Calculated properties

According to r2SCAN+rVV10 on rescaled rev-vdW-DF2 geometries, Ni in place of one Mo atom 3.0 Å below the Mo(100) surface (remark: the same calculation in rev-vdW-DF2 missed its lab check on pure metals; reference state: run without spin, though it may be magnetic) has a ΔE_seg (this site minus the equivalent site at 4.6 Å depth) of 0.05 eV.